First-principles data

FeRh₅Ni₂ in I4/mmm; r2SCAN meta-GGA; volume: 13.0 Å³/atom
ScAuGa in P-62m; PET-OMAD-S (machine-learned potential); volume: 17.8 Å³/atom